DFT results

HfTa3C4 [I4/mmm] was studied in hybrid DFT (HSE06), where its density of electronic states g(E) within roughly 0.4 eV on either side of the Fermi level equals 0.242 states/eV per atom.
Within DFT (r2SCAN), Mo_{Ta} in CTa [#194] (1 out of 18) is found to have a density of electronic states g(E) within roughly 0.4 eV on either side of the Fermi level of 0.372 states/eV per atom.
Au₃BaSi [#107] was studied in hybrid DFT (HSE06) (remark: doubtful: it includes the strain energy of another functional's geometry), where its ΔHf equals -0.5 eV/atom.
Within HISS+SOC, the GeSi₂Sn (100) surface [#10] (H-terminated 13.3 Å slab) is found to have an IP of 4.6 eV.
A film, in (100) orientation, of AuBi₂In₈ (≈8-Å-thick layer with the outermost In substituted by Sn, indices in the ordered crystal's lattice basis) was studied in v2-sregTM, where its work function equals 4.2 eV.
Mn_{Ti} in Al₅CuTi [#160] (1 out of 4) was studied in MACE-MPA-0 (machine-learned potential), where its ΔE_sub equals -0.2 eV.
F_{N} (site 1 of 2) in CN₃Ti₄ [#65] (16.7% F substitution) was studied in PBEsol+U, where its density of electronic states g(E) within roughly 0.4 eV on either side of the Fermi level equals 0.363 states/eV per atom.
Pt_{Hg} in cinnabar-type HgSe (1 out of 12) was studied in hybrid DFT (HSE06) (remark: doubtful: it includes the strain energy of another functional's geometry), where its ΔE_sub equals 0.9 eV.
Within MACE-MPA-0 (machine-learned potential), Cu3AuAg6 [C2] is found to have a ΔHf of 0.1 eV/atom.
Within r2SCAN-L, Ga_{V} in wolframite-type InO₄V (1 out of 4) is found to have a total spin magnetic moment of the cell of 2 μB and a maximum site-projected spin moment of 0.608 μB.
Within PET-OMat-S (machine-learned potential), CoHf₂Sn [#11] is found to have an atomic volume of 20 Å³/atom.
Within SCAN0, Ba₂S₂Te₂Zr [#139] is found to have a theoretical bandgap of 1.5 eV.
Mo_{Nb} (next to 5 Nb and 3 W) in Nb₄W₃ [#166] (1 out of 16) was studied in hybrid DFT (HSE06), where its density of electronic states g(E) within roughly 0.4 eV on either side of the Fermi level equals 0.662 states/eV per atom.
Within DFT (r2SCAN), the CeRuSi₃ (100) surface [#107] (10.4 Å thin film) is found to have a density of electronic states g(E) within roughly 0.2 eV on either side of the Fermi level of 0.980 states/eV per atom.
Within DFT (PBEsol), GeSi₇ [#166] is found to have a density of electronic states g(E) within roughly 0.4 eV on either side of the Fermi level of 0.460 states/eV per atom.
the FeNbRu₂ (110) surface [#123] (6.6 Å thin film) was studied in LDA (VWN) (remark: doubtful: it includes the strain energy of another functional's geometry), where its specific surface energy equals 2.6 J m⁻².